## PbSrGe2O6 in Fm-3m
r2SCAN results
heat of formation: -2.00 eV atom⁻¹

## Pt3PdNi4 in P4mm
PBEsol results
remark: without LO-TO splitting
maximum zone-center phonon frequency (no LO-TO splitting): 261 cm^-1

## Ni5V in C2/m
MACE-MPA-0 (machine-learned potential) results
G_Hill: 94.86 GPa
Hill-averaged Young's modulus: 247.8 GPa
polycrystalline Poisson's ratio ν (Hill average): 0.306
polycrystalline longitudinal elastic wave velocity vl: 6.308 km s⁻¹
shear sound speed (polycrystalline): 3.333 km s⁻¹
θD^el: 496.3 K

## Cd3HgS4 in Amm2, +1.5% biaxial strain in the (010) plane
r2SCAN results
harmonic average of the effective mass of holes over crystal directions: 0.407 m_0
median of the optical transition energies: 5.457 eV
strain energy: 2.713 meV per atom
⟨σ∥⟩ (tension positive): 1.149 GPa